Calculated properties

amorphous InGaZnO4 (a-InGaZnO4), Ga atom (bonded to 4 O; 3.09 Å from the defect) at an O vacancy (charge +2; the missing O was bonded to 3 In and 1 Zn; nearest metals In at 2.2 Å, Zn at 2.3 Å, In at 2.4 Å, In at 2.6 Å and Ga at 3.1 Å) / HSE06 on r2SCAN geometries (remark: such values missed their lab check; a learned potential made the glass) / C_Q (e²qQ/h) of ⁷¹Ga -19.5 MHz